Calculated properties

We ran HSE06 on r²SCAN geometries on an O atom (bonded to 1 In and 3 Zn; 3.24 Å from the defect) at an O vacancy (charge 0; the missing O was bonded to 1 In and 3 Zn; nearest metals Zn at 1.8 Å, Zn at 1.8 Å, Zn at 1.8 Å, In at 2.2 Å and Zn at 3.1 Å) in non-crystalline In-Zn oxide of metal composition In:Zn = 1:3 (remark: such values missed their lab check; a learned potential made the glass; includes a lasting rearrangement of the glass) and found that its C_Q(¹⁷O) is 1.76 MHz.

We ran r2SCAN on an O atom (bonded to 2 In and 2 Zn; 3.18 Å from the defect) at interstitial H (charge -1; as a hydroxyl; nearest metals Zn at 2.4 Å, Ga at 2.6 Å, Ga at 2.7 Å, Zn at 3.0 Å and Ga at 3.0 Å) in a-In–Ga–Zn–O with cation ratio In:Ga:Zn = 1:1:2 (remark: such values missed their lab check; a learned potential made the glass; metals trap two of the electrons, and in HSE06 such forms are almost never as stable as charge +1; the sign means little, as η is near 1) and found that its C_Q(¹⁷O) is -2.05 MHz and its η (EFG) is 0.93.

When an O atom (bonded to 3 Zn at 1.90 to 1.98 Å) in a-In–Ga–Zn–O with cation ratio In:Ga:Zn = 5:1:6 (quenched structure 3, no defects) is calculated with r2SCAN (remark: such values missed their lab check; a learned potential made the glass), the C_Q(¹⁷O) is 2.57 MHz and the η (EFG) is 0.58.

When an O atom (bonded to 3 In and 1 Zn; 3.85 Å from the defect) at an O vacancy holding one H (charge -1; as H on metal; the missing O was bonded to 2 In and 1 Ga; nearest metals Ga at 1.5 Å, In at 1.7 Å, In at 2.3 Å, Ga at 3.8 Å and In at 3.9 Å) in a-In–Ga–Zn–O with cation ratio In:Ga:Zn = 2:1:1 is calculated with HSE06 on r²SCAN geometries (remark: such values missed their lab check; a learned potential made the glass; metals trap two of the electrons, and in HSE06 such forms are almost never as stable as charge +1), the C_Q(¹⁷O) is -1.90 MHz.

We ran LAK on r²SCAN geometries on an O atom (bonded to 1 Ga and 2 Zn; 3.09 Å from the defect) at an O vacancy (charge +2; the missing O was bonded to 1 Ga and 2 Zn; nearest metals Zn at 2.3 Å, Zn at 2.6 Å, Zn at 2.7 Å, Zn at 2.7 Å and Ga at 3.1 Å) in amorphous Ga-Zn oxide (Ga:Zn = 1:5) (remark: such values missed their lab check; a learned potential made the glass; includes a lasting rearrangement of the glass; the sign means little, as η is near 1) and found that its C_Q(¹⁷O) is -3.45 MHz.

We ran r2SCAN on an O atom (bonded to 5 In; to 4 In without the defect; 3.98 Å from the defect) at interstitial H (charge +1; as a hydroxyl; nearest metals In at 2.6 Å, In at 2.6 Å, In at 2.9 Å, In at 3.0 Å and In at 3.2 Å) in In₂O₃ in the amorphous phase (remark: such values missed their lab check; a learned potential made the glass) and found that its C_Q(¹⁷O) is -1.95 MHz and its η (EFG) is 0.81.

When an O atom (bonded to 3 Ga; 3.70 Å from the defect) at an O vacancy (charge +2; the missing O was bonded to 3 Ga; nearest metals Ga at 2.2 Å, Ga at 2.4 Å, Ga at 2.7 Å, Ga at 3.4 Å and Ga at 3.5 Å) in amorphous Ga2O3 is calculated with LAK on r²SCAN geometries (remark: such values missed their lab check; a learned potential made the glass), the C_Q(¹⁷O) is 6.39 MHz.

We ran r2SCAN on an O atom (bonded to 3 In and 1 Zn; 3.42 Å from the defect) at an O vacancy (charge 0; the missing O was bonded to 1 Ga and 3 Zn; nearest metals Zn at 1.7 Å, Zn at 1.8 Å, Ga at 1.8 Å, Zn at 2.6 Å and In at 3.4 Å) in amorphous InGaZnO4 (remark: such values missed their lab check; a learned potential made the glass) and found that its C_Q(¹⁷O) is -3.11 MHz and its η (EFG) is 0.36.

When an O atom (bonded to 2 In and 1 Ga; to 2 In, 1 Ga and 1 Zn without the defect; 3.08 Å from the defect) at an O vacancy (charge 0; the missing O was bonded to 3 In; nearest metals In at 2.0 Å, In at 2.1 Å, In at 2.3 Å, In at 2.9 Å and Zn at 3.2 Å) in a-In–Ga–Zn–O with cation ratio In:Ga:Zn = 10:1:1 is calculated with r2SCAN (remark: such values missed their lab check; a learned potential made the glass; it may ionize in a larger cell), the C_Q(¹⁷O) is 4.35 MHz and the η (EFG) is 0.84.

We ran HSE06 on r²SCAN geometries on an O atom (bonded to 2 In and 1 Zn; 3.17 Å from the defect) at an O vacancy (charge +2; the missing O was bonded to 2 In and 2 Zn; nearest metals Zn at 2.5 Å, Zn at 2.5 Å, In at 2.5 Å, In at 3.0 Å and Zn at 3.1 Å) in a-In–Ga–Zn–O with cation ratio In:Ga:Zn = 2:1:3 (remark: such values missed their lab check; a learned potential made the glass) and found that its C_Q(¹⁷O) is -5.58 MHz.

When an O atom (bonded to 2 In and 1 Ga; 2.91 Å from the defect) at an O vacancy holding two H (charge +2; as one H on metal and a hydroxyl; the missing O was bonded to 3 In; nearest metals In at 2.0 Å, In at 2.2 Å, In at 2.2 Å, Ga at 3.0 Å and Zn at 3.1 Å) in a-In–Ga–Zn–O with cation ratio In:Ga:Zn = 4:2:3 is calculated with r2SCAN (remark: such values missed their lab check; a learned potential made the glass), the C_Q(¹⁷O) is 4.51 MHz and the η (EFG) is 0.62.

When an O atom (bonded to 4 In; 2.44 Å from the defect) at an O vacancy holding two H (charge 0; as two H on metals; the missing O was bonded to 3 In and 1 Ga; nearest metals In at 2.2 Å, In at 2.2 Å, In at 2.2 Å, Ga at 2.3 Å and In at 3.1 Å) in a-In–Ga–Zn–O with cation ratio In:Ga:Zn = 4:1:1 is calculated with r2SCAN (remark: such values missed their lab check; a learned potential made the glass), the C_Q(¹⁷O) is 2.20 MHz and the η (EFG) is 0.64.

We ran LAK on r²SCAN geometries on an O atom (neighbours Ga at 1.94 Å (which has 4 O), Ga at 1.94 Å (4 O), Zn at 2.11 Å (4 O), In at 2.24 Å (5 O); 3.72 Å from the defect) at an O vacancy (charge +2; the missing O was bonded to 2 In, 1 Ga and 1 Zn; nearest metals Ga at 2.1 Å, In at 2.3 Å, Zn at 2.5 Å, In at 2.7 Å and Ga at 3.6 Å) in a-In–Ga–Zn–O with cation ratio In:Ga:Zn = 1:3:2 (remark: such values missed their lab check; a learned potential made the glass; includes a lasting rearrangement of the glass) and found that its C_Q(¹⁷O) is -2.23 MHz and its η (EFG) is 0.54.

When an O atom (bonded to 3 In; 3.13 Å from the defect) at interstitial H (charge -1; as a hydroxyl; nearest metals Zn at 2.4 Å, Zn at 2.5 Å, In at 2.6 Å, Zn at 2.7 Å and In at 2.9 Å) in amorphous In-Zn oxide (In:Zn = 1:5) is calculated with HSE06 on r²SCAN geometries (remark: such values missed their lab check; a learned potential made the glass; it may ionize in a larger cell; metals trap two of the electrons, and in HSE06 such forms are almost never as stable as charge +1), the C_Q(¹⁷O) is 3.98 MHz.

We ran HSE06 on r²SCAN geometries on an O atom (bonded to 3 In; 3.50 Å from the defect) at an O vacancy (charge 0; the missing O was bonded to 4 In; nearest metals In at 1.8 Å, In at 2.0 Å, In at 2.8 Å, In at 2.8 Å and In at 3.7 Å) in non-crystalline In-Zn oxide of metal composition In:Zn = 5:1 (remark: such values missed their lab check; a learned potential made the glass; the structure isn't a minimum in HSE06; it may ionize in a larger cell; includes a lasting rearrangement of the glass) and found that its C_Q(¹⁷O) is 3.86 MHz.

When an O atom (bonded to 2 In, 1 Ga and 1 Zn at 1.93 to 2.28 Å) in amorphous In-Ga-Zn oxide (In:Ga:Zn = 2:1:2) (defect-free, quenched sample 2) is calculated with LAK on r²SCAN geometries (remark: such values missed their lab check; a learned potential made the glass; the sign means little, as η is near 1), the C_Q(¹⁷O) is -2.12 MHz.

When an O atom (bonded to 1 In and 3 Zn; 3.60 Å from the defect) at interstitial H (charge -1; as a hydroxyl; nearest metals Zn at 2.2 Å, Zn at 2.4 Å, In at 2.6 Å, In at 2.6 Å and In at 2.7 Å) in non-crystalline In-Zn oxide of metal composition In:Zn = 1:1 is calculated with r2SCAN (remark: such values missed their lab check; a learned potential made the glass; metals trap two of the electrons, and in HSE06 such forms are almost never as stable as charge +1; includes a lasting rearrangement of the glass; the sign means little, as η is near 1), the C_Q(¹⁷O) is 2.25 MHz and the η (EFG) is 0.97.

When an O atom (bonded to 2 In and 2 Zn; 2.70 Å from the defect) at an O vacancy holding one H (charge +1; as H on metal; the missing O was bonded to 4 In; nearest metals In at 1.9 Å, In at 2.2 Å, In at 2.5 Å, Zn at 2.9 Å and In at 2.9 Å) in non-crystalline In-Zn oxide of metal composition In:Zn = 1:2 is calculated with LAK on r²SCAN geometries (remark: such values missed their lab check; a learned potential made the glass), the C_Q(¹⁷O) is -0.88 MHz.

We ran r2SCAN on an O atom (bonded to 1 Ga and 2 Zn; 2.68 Å from the defect) at interstitial H (charge -1; as H on metal; nearest metals Ga at 1.6 Å, Zn at 2.5 Å, Ga at 2.7 Å, In at 2.9 Å and In at 3.3 Å) in amorphous In-Ga-Zn oxide (In:Ga:Zn = 1:4:1) (remark: such values missed their lab check; a learned potential made the glass; usually not the lowest form at this charge) and found that its C_Q(¹⁷O) is 5.48 MHz and its η (EFG) is 0.50.

We ran r2SCAN on an O atom (bonded to 1 In, 1 Ga and 2 Zn; 2.91 Å from the defect) at an O vacancy holding two H (charge +2; as one H on metal and a hydroxyl; the missing O was bonded to 2 In and 1 Ga; nearest metals Ga at 1.8 Å, In at 2.2 Å, In at 2.4 Å, Ga at 3.4 Å and Zn at 3.5 Å) in amorphous In-Ga-Zn oxide (In:Ga:Zn = 3:1:2) (remark: such values missed their lab check; a learned potential made the glass) and found that its C_Q(¹⁷O) is -2.88 MHz and its η (EFG) is 0.66.

We ran r2SCAN on an O atom (bonded to 4 In; 3.95 Å from the defect) at an O vacancy (charge +2; the missing O was bonded to 4 In; nearest metals In at 2.1 Å, In at 2.4 Å, In at 2.5 Å, In at 2.6 Å and Zn at 3.7 Å) in amorphous In-Ga-Zn oxide (In:Ga:Zn = 5:1:3) (remark: such values missed their lab check; a learned potential made the glass; the sign means little, as η is near 1) and found that its C_Q(¹⁷O) is 2.12 MHz and its η (EFG) is 0.94.

When an O atom (bonded to 2 In, 1 Ga and 1 Zn; 3.61 Å from the defect) at an O vacancy holding two H (charge +2; as one H on metal and a hydroxyl; the missing O was bonded to 1 In and 2 Ga; nearest metals Ga at 2.0 Å, In at 2.0 Å, Ga at 2.5 Å, Zn at 3.5 Å and Ga at 3.5 Å) in a-In–Ga–Zn–O with cation ratio In:Ga:Zn = 2:3:1 is calculated with r2SCAN (remark: such values missed their lab check; a learned potential made the glass), the C_Q(¹⁷O) is 3.66 MHz and the η (EFG) is 0.41.

We ran HSE06 on r²SCAN geometries on an O atom (bonded to 2 In and 1 Ga; 2.40 Å from the defect) at an O vacancy holding one H (charge -1; as H on metal; the missing O was bonded to 1 In, 2 Ga and 1 Zn; nearest metals Ga at 1.8 Å, In at 2.0 Å, In at 2.2 Å, Zn at 2.5 Å and In at 3.2 Å) in amorphous In-Ga-Zn oxide (In:Ga:Zn = 1:2:1) (remark: such values missed their lab check; a learned potential made the glass; the structure isn't a minimum in HSE06; metals trap two of the electrons, and in HSE06 such forms are almost never as stable as charge +1) and found that its C_Q(¹⁷O) is 3.94 MHz.

When an O atom (bonded to 2 In and 1 Ga at 1.86 to 2.13 Å) (the lower in coupling of 2 such) in non-crystalline In-Ga oxide of metal composition In:Ga = 2:1 (quenched structure 1, no defects) is calculated with LAK on r²SCAN geometries (remark: such values missed their lab check; a learned potential made the glass), the C_Q(¹⁷O) is 4.27 MHz.

We ran LAK on r²SCAN geometries on an O atom (bonded to 2 In, 1 Ga and 1 Zn at 1.86 to 2.29 Å) in a-In–Ga–Zn–O with cation ratio In:Ga:Zn = 3:1:1 (quenched structure 1, no defects) (remark: such values missed their lab check; a learned potential made the glass; the sign means little, as η is near 1) and found that its C_Q(¹⁷O) is -2.96 MHz.

When an O atom (bonded to 1 In and 3 Zn at 1.97 to 2.10 Å) in amorphous In-Ga-Zn oxide (In:Ga:Zn = 1:1:4) (defect-free, quenched sample 3) is calculated with LAK on r²SCAN geometries (remark: such values missed their lab check; a learned potential made the glass), the C_Q(¹⁷O) is -2.92 MHz.